Computed values

A slab cut parallel to the (001) plane of NbV₆Mo₂ (thickness: approx. 9 Å, indexing: ordered cell, substitution: Cr for outermost V) was studied in DFT-r2SCAN, where its density of states within about 0.2 eV of the Fermi level equals 1.130 states/eV per atom.
Within DFT-r2SCAN, the ordered ScAs₀.₅Sb₀.₅ (11-20) surface [#166] (t_film = 5.9 Å) is found to have a density of states within about 0.2 eV of the Fermi level of 0.444 states/eV per atom.
Within WC, a slab cut parallel to the (100) plane of Au₂Cu₈Si (thickness: approx. 13 Å, indexing: ordered cell, substitution: Pt for outermost Au) (remark: doubtful) is found to have a density of states within about 0.2 eV of the Fermi level of 0.276 states/eV per atom.
Pt₅Cu [#12] was studied in MS1, where its density of states within about 0.2 eV of the Fermi level equals 1.125 states/eV per atom.
Within TASK, D019 Co₃Pt [#194] is found to have a density of states within about 0.2 eV of the Fermi level of 0.556 states/eV per atom, a spin polarisation near the Fermi level of -63.75 % and a largest spin moment on one atom of 2.020 μB.
The (100) surface of SrMgPt2Sn [I-4m2] (8.7 Å film) was studied in DFT-r2SCAN, where its density of states within about 0.2 eV of the Fermi level equals 0.474 states/eV per atom.
The (110) surface of WMn2Ga [Fm-3m] (6.2 Å film) was studied in DFT-r2SCAN, where its density of states within about 0.2 eV of the Fermi level equals 0.728 states/eV per atom, its spin polarisation near the Fermi level equals 4.18 % and its largest spin moment on one atom equals 3.775 μB.
the Cs₂WBr₆ (111) surface [#225] (t_film = 12.2 Å) was studied in DFT-r2SCAN, where its density of states within about 0.2 eV of the Fermi level equals 1.458 states/eV per atom.
Within AM05, the (10-10) surface of CaPtSn [P-62m] (12.7 Å film) is found to have a density of states within about 0.2 eV of the Fermi level of 0.491 states/eV per atom.
Within DFT (LDA), a (001) film of Hf2IrPd (about 9 Å thick (on the ordered crystal's own axes)) is found to have a density of states within about 0.2 eV of the Fermi level of 0.686 states/eV per atom.
Within BEEF-vdW, the BaHg₂ (110) surface [#74] (t_film = 4.3 Å) (remark: doubtful) is found to have a density of states within about 0.2 eV of the Fermi level of 0.665 states/eV per atom.
the AuPd₂InSn₂ (10-10) surface [#164] (t_film = 4.0 Å) was studied in DFT-r2SCAN, where its density of states within about 0.2 eV of the Fermi level equals 0.554 states/eV per atom.
the Sc₂BiS (11-20) surface [#166] (t_film = 5.7 Å) was studied in rev-vdW-DF2, where its density of states within about 0.2 eV of the Fermi level equals 0.552 states/eV per atom.
Within r²SCAN+SOC, the MgAgBi (110) surface [#216] (t_film = 7.0 Å) (remark: doubtful) is found to have a density of states within about 0.2 eV of the Fermi level of 0.143 states/eV per atom.
Within DFT (LDA), the V₂Mo₃Cr₄ (10-10) surface [#164] (t_film = 10.9 Å) is found to have a density of states within about 0.2 eV of the Fermi level of 0.792 states/eV per atom.
Within MS1, Mg2Au3Bi [P4/mmm] is found to have a density of states within about 0.2 eV of the Fermi level of 0.349 states/eV per atom.
Within r²SCAN+rVV10+SOC, the (001) surface of Rh5CuAl6 [Immm] (6.4 Å film) (remark: doubtful) is found to have a density of states within about 0.2 eV of the Fermi level of 0.310 states/eV per atom.
the MgZr₃Ti₂ (110) surface [#123] (t_film = 4.3 Å) was studied in DFT-r2SCAN, where its density of states within about 0.2 eV of the Fermi level equals 1.074 states/eV per atom.
Ag₅Sn [#65] was studied in DFT-HSE06, where its density of states within about 0.2 eV of the Fermi level equals 0.233 states/eV per atom.
The (100) surface of Ba3Pd2Ga2 [Immm] (8.7 Å film) was studied in r²SCAN+SOC, where its density of states within about 0.2 eV of the Fermi level equals 0.738 states/eV per atom.
Within DFT-HSE06, the Sc₂ZrIn (100) surface [#139] (t_film = 13.1 Å) is found to have a density of states within about 0.2 eV of the Fermi level of 1.232 states/eV per atom.
Within DFT (LDA), the SrPdSb (100) surface [#109] (t_film = 6.7 Å) (remark: doubtful) is found to have a density of states within about 0.2 eV of the Fermi level of 0.705 states/eV per atom.
Zr₄VN₄ [#87] was studied in DFT-PBEsol, where its density of states within about 0.2 eV of the Fermi level equals 0.396 states/eV per atom.
Within DFT-PBEsol, the SrRuSb₂ (100) surface [#129] (t_film = 8.7 Å) is found to have a density of states within about 0.2 eV of the Fermi level of 0.977 states/eV per atom.
the V₂Mo₅ (001) surface [#12] (t_film = 13.6 Å) was studied in DFT-HSE06, where its density of states within about 0.2 eV of the Fermi level equals 0.508 states/eV per atom.
Within DFT-HSE06, the (100) surface of Au4Cu3 [I4/mmm] (5.8 Å film) (remark: doubtful) is found to have a density of states within about 0.2 eV of the Fermi level of 0.198 states/eV per atom.
the MnFeSi₂ (100) surface [#4] (t_film = 4.4 Å) was studied in DFT-r2SCAN, where its density of states within about 0.2 eV of the Fermi level equals 0.599 states/eV per atom, its spin polarisation near the Fermi level equals -30.86 % and its largest spin moment on one atom equals 3.275 μB.
Within DFT-PBEsol, the FeRh₅Ga₄ (110) surface [#123] (t_film = 6.3 Å) is found to have a density of states within about 0.2 eV of the Fermi level of 0.569 states/eV per atom, a spin polarisation near the Fermi level of -11.25 % and a largest spin moment on one atom of 3.253 μB.
BaPt₃ [#166] was studied in DFT-HSE06, where its density of states within about 0.2 eV of the Fermi level equals 0.439 states/eV per atom.
Within HISS, the (110) surface of Ba3LaAg4 [P4/mmm] (11.1 Å film) (remark: doubtful) is found to have a density of states within about 0.2 eV of the Fermi level of 0.841 states/eV per atom.
the Y₆AuSe₅ (010) surface [#12] (t_film = 12.1 Å) was studied in DFT-PBEsol, where its density of states within about 0.2 eV of the Fermi level equals 0.492 states/eV per atom.
Within DFT-r2SCAN, the Pt₆Ni₂Al (001) surface [#12] (t_film = 7.7 Å) is found to have a density of states within about 0.2 eV of the Fermi level of 0.855 states/eV per atom, a spin polarisation near the Fermi level of -20.74 % and a largest spin moment on one atom of 0.989 μB.